DFT results

[r²SCAN+rVV10 with HSE06 band edges] SiGe(110) covered by MgTiO₃(011̄2): valence-band edge of MgTiO₃ above that of SiGe = -4.15 eV, conduction-band edge of MgTiO₃ above that of SiGe = 0.105 eV
[r²SCAN+rVV10 with HSE06 band edges] CuGaSe₂(110) covered by Ca₃WO₆(010): valence-band edge of Ca₃WO₆ above that of CuGaSe₂ = -3.02 eV, conduction-band edge of Ca₃WO₆ above that of CuGaSe₂ = 0.234 eV
[r²SCAN+rVV10] Ag(111) grown on Rb₂S(110), lattice match 3 (remark: this method failed a lab check: work of separation): work of separation = 0.644 J m⁻²
[r²SCAN+rVV10 with HSE06 band edges] NdCd(100)/hexagonal Si₃N₄(101̄0) (remark: this method failed a lab check: a barrier's change between two metals on one substrate; 4f levels left out): electron barrier height = 3.22 eV, hole barrier height = 2.57 eV
[r2SCAN] TiMo₃ (Immm), (013) surface: WF = 3.82 eV
[r²SCAN+rVV10] Tl₂PtCl₆(111) grown on Ge(111): work of separation = 0.862 J m⁻², minimum atom–atom distance between film and substrate = 2.21 angstrom, interface dipole = 0.706 eV
[r²SCAN+rVV10 with HSE06 band edges] AlGaN₂(010) [wurtzite (10-10)] covered by Ba₄As₂O(101), lattice match 2: valence-band edge of Ba₄As₂O above that of AlGaN₂ = 1.34 eV, conduction-band edge of Ba₄As₂O above that of AlGaN₂ = -1.92 eV
[r²SCAN+rVV10] MnIr(110) grown on trigonal La₂O₃(011̄1) (remark: this method failed a lab check: work of separation): work of separation = 1.50 J m⁻²
[r²SCAN+rVV10] In₂Ge₂O₇(010) grown on Sb₂Te₃(0001): work of separation = 0.480 J m⁻², minimum atom–atom distance between film and substrate = 2.91 angstrom, interface dipole = 0.861 eV
[r²SCAN+rVV10 with HSE06 band edges] PtSSe on ZrSeS (remark: this method failed a lab check: barrier for holes): valence-band edge of ZrSeS above that of PtSSe = -0.193 eV
[r²SCAN+rVV10] Pnnm CaBr2(110) on P63/mmc MoTe2(0001): work of separation = 0.173 J m⁻², minimum atom–atom distance between film and substrate = 3.57 angstrom, interface dipole = 0.0146 eV
[r²SCAN+rVV10] BaMg₂Bi₂(0001) grown on InGaAs₂(100) [zincblende (110)]: work of separation = 0.786 J m⁻², minimum atom–atom distance between film and substrate = 2.57 angstrom, interface dipole = -0.886 eV
[r²SCAN+rVV10] BaMoO₄(001) grown on AlInP₂(100) [zincblende (110)], lattice match 2: work of separation = 0.901 J m⁻², minimum atom–atom distance between film and substrate = 1.84 angstrom, interface dipole = -1.81 eV
[r²SCAN+rVV10 with HSE06 band edges] Fd-3m LiGa(100) on Pca21 PtGeSe(010) (remark: this method failed a lab check: a barrier's change between two metals on one substrate): electron barrier height = 0.448 eV, hole barrier height = 0.450 eV
[r²SCAN+rVV10] NiSi(111) grown on CaGa₂As₂(101̄4) (remark: this method failed a lab check: work of separation): work of separation = 1.73 J m⁻²
[r2SCAN] Ir on InAs(001): interface energy = 0.914 J m⁻²